Calculated properties

PBE+D3(BJ) gives Mo2S2SeTe (Pm, #6) an average interlayer distance d of 6.430 Å.